Within LDA on r2SCAN+rVV10 geometries, a short-circuited TiN(111)/Al0.67Sc0.33N(0001)/TiN(111) capacitor with a wurtzite film and Ti-terminated electrodes (idealized single-domain stack with sharp interfaces, film of 12 cation planes with minority cations ordered in zigzag chains, its in-plane lattice imposed on TiN (NaCl prototype)) (remark: the same calculation in r2SCAN+rVV10 missed its lab check; the electrode is strained by up to 5.6%; includes any change in the interface's bonding) is found to have a change in the electron barrier on polarization switching (pointing away from the electrode minus toward it) of -0.93 eV.